Computed values

* UZrS$_{3}$ (space group Pnma): r2SCAN meta-GGA states at Fermi level with spin-orbit coupling 0.46 per eV per atom